Simulation summary

MACE-MPA-0 (machine-learned potential) gives NbWMn2 (space group P4/mmm) (P4/mmm order with 67% unlike pairs) a bulk modulus of 260 GPa. PBEsol gives Pd6BBi2 (space group #225) a bulk modulus of 146 GPa. PBEsol gives Mo4NiGaS8 (space group #216) (keeping the Cr4NiGaS8 lattice) a bulk modulus of 161 GPa. PBEsol predicts that Ti2Co7 (space group #69) has a bulk modulus of 212 GPa. PET-OMat-S (machine-learned potential) predicts that Mg2LuAu2Ga2 (space group R-3m) has a bulk modulus of 73 GPa. PET-OMat-S (machine-learned potential) predicts that ordered CdCu2S2.5Se0.5 (space group #156) has a bulk modulus of 66 GPa. HSE06+D3 gives fcc Ar (space group Fm-3m) (remark: doubtful: the result may have an error that comes from the set-up or the analysis) a bulk modulus of 4 GPa. Experimentally, it has a bulk modulus of 2.7 GPa (solid, temperature above 0 K). PET-OMat-S (machine-learned potential) gives Cd2MgS3 (space group #9) a bulk modulus of 54 GPa. PBEsol gives PbTa2O6 (lead metatantalate) (space group #123) a bulk modulus of 216 GPa. MACE-MPA-0 (machine-learned potential) predicts that CuCdGe2As4 (space group #82) has a bulk modulus of 57 GPa. SevenNet-l3i5 (machine-learned potential) predicts that RuIrNi4Si6 (space group #25) has a bulk modulus of 200 GPa. PBEsol predicts that zinc-blende copper(I) chloride has a bulk modulus of 63 GPa. Measurements on it find a bulk modulus of 39.3 GPa (sphalerite). PBEsol gives Zr4O2SbS (space group P-6m2) a bulk modulus of 158 GPa. PET-MAD-S 1.6 (machine-learned potential) predicts that ordered Hf0.75Zr0.25Sb0.5As0.5 (space group #187) has a bulk modulus of 110 GPa. HSE06 predicts that AuInS2 (space group #84) has a bulk modulus of 7 GPa. LDA predicts that MnFe2Al (space group #123) has a bulk modulus of 202 GPa. PBEsol predicts that ZnHfO3 (space group R-3) has a bulk modulus of 171 GPa. r²SCAN predicts that CaZrSeO6 (space group #149) (keeping the CaZrTeO6 lattice) has a bulk modulus of 81 GPa. PET-MAD-S 1.6 (machine-learned potential) gives Nb2TaAu2 (space group #139) (keeping the Nb2VAu2 lattice) a bulk modulus of 203 GPa. MACE-MPA-0 (machine-learned potential) gives Hf2PdPtGe2 (space group Pmc21) a bulk modulus of 180 GPa. PET-MAD-S 1.6 (machine-learned potential) predicts that LiNbTe2 (space group P63/mmc) has a bulk modulus of 51 GPa. r²SCAN predicts that Fe2CdSi (space group #123) (remark: doubtful: it relaxed to a cell whose proportions differ from the given one's by over 8%) has a bulk modulus of 122 GPa. r²SCAN gives Sc3Pd2Ga4 (space group #174) a bulk modulus of 109 GPa. MACE-MPA-0 (machine-learned potential) gives Fe3Co4Pt3 (space group #156) a bulk modulus of 189 GPa.